Simulation summary

aminated monoclinic HfO2(001), with 3.8 bridging NH2 and 3.8 bridging OH per nm², band of the O-H stretch of hydrogen-bonded OH bonded to two Hf (4 modes per cell), lateral cell size 1.1 nm² by rev-vdW-DF2 (remark: not checked against measurements) → IIR per cell (E ⊥ surface) 4.7 km/mol
α-cristobalite SiO2(101) with 4.9 single silanols per nm², band of the Si-O stretch of OH bonded to Si (mixed with the bend of OH bonded to Si; one mode per cell) at the reacting site after the step O-HfCl3* + H2O → O-HfCl2(OH)* + HCl (earlier: HfCl4 binds at O-H and loses Cl as HCl), 1.6 nm² cell by PBEsol (remark: not checked against measurements; the product may have lower forms) → IIR per cell (E ⊥ surface) 38 km/mol
otherwise H-covered 3C-SiC(001)-2×1, band of the bend of SiH bonded to two C and Si (the lower in wavenumber of 2 such; one mode per cell) at the reacting site before the step C2H2(g) → C2H2* (at the two atoms of one dimer (bare Si and bare Si)), lateral cell size 1.5 nm² by rev-vdW-DF2 (remark: not checked against measurements; less sure, as it couples to atoms that were held) → IIR per cell (E ⊥ surface) 0.4 km/mol
Si(100)-(2×1) with the dangling bond of each dimer atom saturated by H, band of the rock of CH3 bonded to Si (the highest in wavenumber of 3 such; 3 modes per cell) at the reacting site after the step Si-H* + SiMe3Cl → Si-SiMe3* + HCl, lateral cell size 1.2 nm² by PBEsol (remark: not checked against measurements; the product may have lower forms; rough, from few k-points) → absolute IR intensity A per cell (E ∥ surface, both directions summed) 210 km/mol
Ge(100)-(2×1), with one OH and one H on each dimer, and every OH on the same side of the row, band of the O-H stretch of hydrogen-bonded OH bonded to Ge (one mode per cell) at the reacting site after the step O-H* + Hf(NMe2)4 → O-Hf(NMe2)3* + HNMe2, 1.3 nm² cell by rev-vdW-DF2 (remark: not checked against measurements; the product may have lower forms) → IIR per cell (E ⊥ surface) 300 km/mol
hydroxylated α-Al₂O₃(0001) with a bridging OH density of 15.3 nm⁻², band of the O-H stretch of weakly hydrogen-bonded OH bonded to two Al (one mode per cell) at the reacting site before the step O-HfCl3* + H2O → O-HfCl2(OH)* + HCl (earlier: HfCl4 binds at O-H and loses Cl as HCl), lateral cell size 1.4 nm² by r2SCAN+rVV10 (remark: not checked against measurements) → IIR per cell (E ⊥ surface) 63 km/mol
β-Si₃N₄(0001) covered with NH₂ (6.0 nm⁻²) and NH (6.0 nm⁻²), band of the antisymmetric N-H stretch of weakly hydrogen-bonded NH2 bonded to Si (one mode per cell) at the reacting site after the step N-H* + HfCp(NMe2)3 → N-Hf(C5H5)(NMe2)2* + HNMe2, lateral cell size 1.5 nm² by PBEsol (remark: not checked against measurements; the product may have lower forms) → IIR per cell (E ⊥ surface) 13 km/mol
clean Ru(0001), band of the antisymmetric N-C stretch of CH3 bonded to N (mixed with the skeletal bend at Hf bonded to three N and three Ru; one mode per cell) at the reacting site after the step Hf(NMe2)4 → Hf(NMe2)3* + NMe2*, lateral cell size 1.0 nm² by r2SCAN+rVV10 (remark: not checked against measurements; the product may have lower forms) → IIR per cell (E ⊥ surface) 3.8 km/mol
hydroxylated (010) surface of β-Ga₂O₃ with terminal and bridging OH densities of 5.8 and 5.8 nm⁻² respectively, band of the bend of OH bonded to two Ga (mixed with the bend of OH bonded to Ga; the 4th highest in wavenumber of 6 such; 2 modes per cell), lateral cell size 1.4 nm² by r2SCAN+rVV10 (remark: not checked against measurements; noisy force constants) → IIR per cell (E ⊥ surface) 73 km/mol
NH₂/H-terminated AlN(10-10) (one NH₂ on each surface Al, one H on each surface N), band of the symmetric N-H stretch of weakly hydrogen-bonded NH2 bonded to Al (2 modes per cell) at the reacting site before the step N-H* + SiMe3(NMe2) → N-SiMe3* + HNMe2, lateral cell size 0.9 nm² by r2SCAN+rVV10 (remark: not checked against measurements) → IIR per cell (E ⊥ surface) 0.4 km/mol